GGA-PBEsol predicts that a neutral interstitial xenon atom in BeRbI₃ (C2/m) (30-atom supercell, elemental reference states) has a formation energy E_f of 0.97 eV. r²SCAN gives a neutral interstitial carbon atom in Rh₃Ti₄ (R3̄) (28-atom simulation cell, Rh-rich chemical potentials) a formation energy E_f of -0.39 eV. r²SCAN gives a neutral iridium-site vacancy (site 2 of 3) in Ir₄VLa₂Si₃ (P4̄m2) (30-atom supercell, elemental reference states) a formation energy E_f of 2.72 eV. SevenNet-0 (machine-learned potential) gives neutral gold on the yttrium site in ZnAuYLa (P4mm) (32-atom supercell, elemental reference states) a formation energy E_f of 0.10 eV. HSE predicts that neutral interstitial tellurium in PdLi₂TeO₆ (R3) (40-atom supercell, elemental reference states) (remark: doubtful: it includes the strain energy of another functional's geometry) has a formation energy E_f of 1.39 eV. PET-OMat-S (machine-learned potential) predicts that a neutral Co-on-Ru antisite in MgRuCoSi (F-43m) (32-atom cell, from the pure elements) has a formation energy E_f of 0.00 eV. r²SCAN predicts that neutral hafnium on the magnesium site in ZnPtHfMg (F4̄3m) (32-atom supercell, elemental reference states) has a formation energy E_f of 0.21 eV. HSE gives a neutral Fe vacancy in FePd2Ni5 (I4/mmm) (32-atom cell, from the pure elements) (remark: doubtful: it includes the strain energy of another functional's geometry) a formation energy E_f of 1.56 eV. SCAN+rVV10 predicts that neutral platinum on the aluminum site in AlPtHf (P31m) (27-atom supercell, elemental reference states) (remark: doubtful: it includes the strain energy of another functional's geometry) has a formation energy E_f of -0.21 eV. GGA-PBEsol predicts that a neutral carbon-site vacancy (site 2 of 2) in Zr₈C₃N₄ (C2/m) (30-atom supercell, elemental reference states) has a formation energy E_f of 1.42 eV. PET-OMat-S (machine-learned potential) gives a neutral carbon-site vacancy (site 2 of 6) in VTa₃Hf₂C₆ (P3m1) (48-atom supercell, elemental reference states) a formation energy E_f of 0.95 eV. r²SCAN+rVV10 predicts that a neutral hafnium-site vacancy (11-fold site) in CuHf₆As₂ (P31m) (27-atom supercell, elemental reference states) (remark: doubtful: it includes the strain energy of another functional's geometry) has a formation energy E_f of 3.18 eV. PET-MAD-S 1.6 (machine-learned potential) gives a neutral ruthenium-site vacancy in Ga₂InRuSc₄ (R3̄m) (32-atom supercell, elemental reference states) a formation energy E_f of 1.57 eV. r²SCAN predicts that a neutral gallium-site vacancy (site 1 of 6) in AlGa₆InSb₈ (P1) (32-atom supercell, elemental reference states) (remark: doubtful) has a formation energy E_f of 2.28 eV. HSE predicts that a neutral indium-site vacancy (site 1 of 2) in AlGa₂In₃Sb₆ (P2) (24-atom supercell, elemental reference states) (remark: doubtful: it includes the strain energy of another functional's geometry) has a formation energy E_f of 3.02 eV. TM predicts that a neutral tellurium-site vacancy in Tl₂MgSiTe₄ (I4̄2m) (32-atom supercell, elemental reference states) (remark: doubtful: it includes the strain energy of another functional's geometry) has a formation energy E_f of 2.09 eV. HSE gives a neutral Ge vacancy (site 3 of 13) in SnGe13 (Cm) (42-atom cell, Ge-rich) (remark: doubtful: it includes the strain energy of another functional's geometry) a formation energy E_f of 2.67 eV. HSE gives a neutral platinum-site vacancy (4-fold site) in Al₄Pt₃IrSr₂ (P4̄m2) (30-atom supercell, elemental reference states) (remark: doubtful: it includes the strain energy of another functional's geometry) a formation energy E_f of 2.71 eV. PET-OMat-S+D3(BJ) (machine-learned potential) predicts that a neutral scandium-site vacancy in In₂ScN₃ (Immm) (30-atom supercell, elemental reference states) has a formation energy E_f of 8.43 eV. HSE predicts that a neutral molybdenum-site vacancy (site 4 of 4) in Mo₇Ti (P4/mmm) (32-atom simulation cell, Ti-rich chemical potentials) (remark: doubtful: it includes the strain energy of another functional's geometry) has a formation energy E_f of 3.98 eV. SOGGA gives neutral copper on the hafnium site in HfCuKS₃ (Cmcm) (36-atom supercell, elemental reference states) (remark: doubtful: it includes the strain energy of another functional's geometry) a formation energy E_f of 6.34 eV. TM predicts that a neutral indium-site vacancy (next to 5 Ag and 6 In) in In₆Ag₃Ni (P3m1) (30-atom supercell, elemental reference states) (remark: doubtful: it includes the strain energy of another functional's geometry) has a formation energy E_f of 0.93 eV. GGA-PBEsol gives a neutral platinum-site vacancy (site 1 of 4) in AlPt₉Nb₂ (P4/mmm) (24-atom supercell, elemental reference states) a formation energy E_f of 1.57 eV. r²SCAN gives neutral magnesium on the gallium site (site 2 of 2) in Ga₂Mg₃Si₃N₈ (P4̄) (32-atom supercell, elemental reference states) a formation energy E_f of 0.53 eV. r²SCAN gives neutral tin on the zirconium site in a sheet of SnZrS₄ (36-atom supercell, elemental reference states) a formation energy E_f of 4.14 eV. HSE gives a neutral strontium-site vacancy (site 2 of 2) in SnAl₂Sr₃O₉ (P3̄m1) (45-atom supercell, elemental reference states) (remark: doubtful: it includes the strain energy of another functional's geometry) a formation energy E_f of 10.74 eV. GGA-PBEsol predicts that neutral arsenic on the aluminum site in AlIn₃As₃Sb (Pm) (32-atom supercell, elemental reference states) has a formation energy E_f of 1.68 eV. r²SCAN gives neutral iron on the germanium site (site 2 of 3) in Fe₁₁Ge₅ (Pm3̄m) (32-atom simulation cell, Ge-rich chemical potentials) a formation energy E_f of 0.00 eV. GGA-PBEsol predicts that a neutral tantalum-site vacancy in RhTa₂C (R3̄m) (28-atom supercell, elemental reference states) has a formation energy E_f of 3.89 eV. GGA-PBEsol predicts that a neutral oxygen-site vacancy (6-fold site) in Sn₂LaBa₃O₉ (P3̄m1) (30-atom supercell, elemental reference states) has a formation energy E_f of -0.20 eV. GGA-PBEsol predicts that a neutral nickel-site vacancy in NiCaSi₃ (I4mm) (25-atom supercell, elemental reference states) has a formation energy E_f of 2.56 eV. GGA-PBEsol gives a neutral tantalum-site vacancy (site 1 of 2) in AlMoTa₂N₂ (P4/nmm) (48-atom supercell, elemental reference states) (remark: doubtful) a formation energy E_f of 2.66 eV.